We ran HSE06 on Hf2Ru6C (space group Fm-3m, cubic) and found that its density of states within about 0.2 eV of the Fermi level is 0.492 states/eV per atom. We ran r²SCAN on the (001) facet of PtBiSb (space group P2_13, cubic) (13.2 Å thin film) and found that its density of states within about 0.2 eV of the Fermi level is 0.280 states/eV per atom. We ran BEEF-vdW on the (110) facet of FeCo2Ni (space group P4mm, tetragonal) (3.5 Å thin film) and found that its density of states within about 0.2 eV of the Fermi level is 1.358 states/eV per atom, its spin polarisation near the Fermi level is -71.56 % and its largest spin moment on one atom is 2.882 μB. When the (110) facet of MgScZr (space group I4mm, tetragonal) (11.3 Å thin film) is calculated with EV93, the density of states within about 0.2 eV of the Fermi level is 1.160 states/eV per atom.